Calculated properties

HgMgSe$_{3}$Zn (space group #25) by GGA-PBEsol → lowest zone-centre optic mode frequency (negative when imaginary) 22.90 cm-1, mean κ$_{lat}$ (T = 300 K) 1.870 W/m·K, average κ$_{L}$ at 300 K (isotopically pure) 1.905 W/m·K
InSSiTe$_{2}$ (space group #5), under 1 GPa by rVV10 → theoretical E$_{g}$ (direct) 0.673 eV
CsRbY2Se4 (space group P-6m2) by GGA-PBEsol → directionally averaged long-wavelength refractive index 2.397, n$_{e}$ − n$_{o}$ -0.238
chalcopyrite As$_{2}$SiZn by r²SCAN → mean clamped-ion dielectric constant 10.98, directionally averaged long-wavelength refractive index 3.313 [measured: electronic permittivity = 10.308 (in the basal plane), refractive index = 3.19 (chalcopyrite, at 10600 nm)]
Al$_{2}$As$_{2}$GaP (space group #156) by GFN1-xTB (tight binding) → atomic volume 22.2 Å³ per atom
Bi2SnO5 (space group Cmc21) by GGA-PBEsol (remark: without LO-TO splitting) → top zone-centre optical mode 694 cm-1
TaNbV4 (space group F-43m), on the lattice of ZrNbV4 by HSE12s → N(E) within ~0.2 eV of E$_{F}$ 1.399 states/eV per atom
Al$_{3}$As$_{5}$B$_{2}$ (space group #44) by GGA-PBEsol → theoretical E$_{g}$ (direct) 0.679 eV
CdSe$_{2}$Te$_{3}$Zn$_{4}$ (space group #160), uniaxial strain ε = +2% along [1$\bar{1}$00] by r²SCAN+D4 → atomic volume 27.3 Å³ per atom
AsIn$_{4}$N$_{3}$ (space group #156) by GGA-PBEsol → atomic volume 18.1 Å³ per atom
Mg$_{2}$O$_{3}$S$_{3}$ScW (space group #1) by WC (remark: doubtful: it includes the strain energy of another functional's geometry) → formation energy -1.84 eV atom⁻¹
stannite-type Cu2HgSnTe4, shear strain of +2.25% between the [110] and [001] directions by HSE06 → theoretical electronic band gap 0.34 eV